| Compound | Space group | System | Method | Remark | Result |
|---|---|---|---|---|---|
| wurtzite ZnO | P63mc | N on O's site next to interstitial H, net spin 1 μB at charge +1 and 0 μB at charge 0, in a metastable form at charge 0 | HISS | such values missed their lab check | relaxation energy (charge +1, from the geometry of charge 0) 0.93 eV; relaxation energy (charge 0, from the geometry of charge +1) 1.34 eV |
| monoclinic hafnium oxide | - | pair made of a Ba-for-Hf substitution and a Ta-for-Hf substitution, total magnetization (μB): 1 for q = -2, 2 for q = -3 | HSE | the spin is unsure; the pair isn't bound at some charges; from an extrapolated curve; such values missed their lab check | relaxation energy (charge -3, from the geometry of charge -2) 0.72 eV; Huang Rhys factor (charge -3, from the geometry of charge -2) 16 |
| anatase TiO2 | I41/amd | N on O's site, net spin 1 μB at charge +6 and 0 μB at charge +5, in a metastable form at charge +6 | DD-r2SCAN | it has rearranged away from the named sites; one charge is never the lowest (negative U); an unsure charge correction; from an extrapolated curve; such values missed their lab check | relaxation energy (charge +5, from the geometry of charge +6) 1.50 eV; Huang Rhys factor (charge +5, from the geometry of charge +6) 28 |
| 4H-silicon carbide | P63mc | pair made of a P-for-Si substitution and a vacancy on the C sublattice, quasi-cubic (k) C and Si sites, total magnetic moment 0 μ_B for q = +1 and 1 μ_B for q = 0, metastable configuration for q = +1 | HISS | such values missed their lab check | relaxation energy (charge +1, from the geometry of charge 0) 0.59 eV; Huang Rhys factor (charge +1, from the geometry of charge 0) 14; effective phonon energy (charge +1, along the +1/0 configuration coordinate) 37 meV; relaxation energy (charge 0, from the geometry of charge +1) 0.58 eV; Huang Rhys factor (charge 0, from the geometry of charge +1) 13; effective phonon energy (charge 0, along the +1/0 configuration coordinate) 40 meV |